First-principles data

P substituting for Al at the Σ5 (310)[001] symmetric tilt grain boundary in CsCl-type IrAl, one solute atom per 0.85 nm² by RPBE (remark: not checked against measurements) => energy change on moving the solute from a substitutional site in bulk IrAl to the most stable segregation site -1.87 eV